Calculations on padmaite (BiPdSe) with DFT-r2SCAN yield a ħω_p (intraband, unscreened) of 2.85 eV, a solar absorptivity of the opaque material of 46 %, a daylight transmittance of a 10 nm film of 25 % and an average interband dielectric loss factor ε″ over the 800–2500 nm band of 32.

Calculations on Zr5Ge2Te (I4/mcm) with DFT-r2SCAN yield a Fermi-level DOS including spin-orbit effects of 0.57 per eV per atom.

With DFT-r2SCAN, we obtain for Ni2GaAl2 (No. 164) (remark: metallic, and in good metals electrons carry most of the heat) a PBEsol Wiedemann-Franz electronic thermal conductivity κ_el at room temperature of 130 W/(m K), a B/G of 1.57, a compressional wave velocity of 6.78 km/s, a transverse wave speed c_T of 3.98 km/s, an average elastic wave velocity v_m of 4.41 km/s, a T_Debye of 551 K and a κ_ph,min of 1.4 W/(m K).

Calculations on GdTbCu2O4 (P-3m1) with DFT-r2SCAN (remark: 4f levels left out) yield a convex hull distance ΔE_hull of 23 meV/atom, a mass per unit volume of 6.68 g/cm3 and a total magnetization excluding the 4f moments of terbium of 0.00 μB per formula unit.

Calculations on Ta2WBe2 (No. 127) with DFT-r2SCAN yield an average interband dielectric loss factor ε″ over the 800–2500 nm band of 34.

Calculations on Ba2Sr3CaTe6 (No. 12) with r²SCAN+rVV10 yield an EFG V_zz (Ba) of 0.59 ×10²¹ V/m², an asymmetry parameter of the electric field gradient at Ba of 0.95, an absolute value of the nuclear quadrupole coupling constant of barium of 3.37 MHz, a frequency of the uppermost Ba NQR line of 1.93 MHz, an EFG V_zz (Ca) of 0.196 ×10²¹ V/m² and an asymmetry parameter of the electric field gradient at Ca of 0.47.

Calculations on Ba4Sn2Bi5 (No. 10) with r²SCAN+rVV10 (remark: metallic, and in good metals electrons carry most of the heat) yield a B/G of 2.10, a compressional wave velocity of 2.84 km/s, a transverse wave speed c_T of 1.53 km/s, an average elastic wave velocity v_m of 1.71 km/s, a T_Debye of 152 K and a κ_ph,min of 0.29 W/(m K).

With DFT-HSE06, we obtain for LiGaSnF6 (No. 149) a computed min. direct gap of 5.42 eV, a computed band gap with SOC of 5.16 eV and a computed direct band gap with SOC of 5.24 eV.

With DFT-r2SCAN, we obtain for CuAlOTe (No. 129) (remark: elastically unstable) a stiffness coefficient c11 of 134 GPa, a stiffness coefficient c12 of 88.9 GPa, a stiffness coefficient c13 of 25.9 GPa, a stiffness coefficient c33 of 108 GPa, a stiffness coefficient c44 of -34.8 GPa and a stiffness coefficient c66 of 73.4 GPa.

With r²SCAN+rVV10, we obtain for CdGeBi2 (No. 122) an atomic volume of 34.2 Å3/atom.

With DFT-r2SCAN, we obtain for AgBiO2 (No. 12) a stiffness coefficient c11 of 119 GPa, a stiffness coefficient c12 of 25.8 GPa, a stiffness coefficient c13 of 26.7 GPa, a stiffness coefficient c22 of 101 GPa, a stiffness coefficient c23 of 28.8 GPa and a stiffness coefficient c33 of 59.3 GPa.

Calculations on LiOH·H2O (No. 12) with r²SCAN+rVV10 yield a stiffness coefficient c44 of 19.0 GPa, a stiffness coefficient c55 of 22.7 GPa, a stiffness coefficient c66 of 18.6 GPa, a stiffness coefficient c15 of 14.9 GPa, a stiffness coefficient c25 of 7.6 GPa and a stiffness coefficient c35 of -0.1 GPa.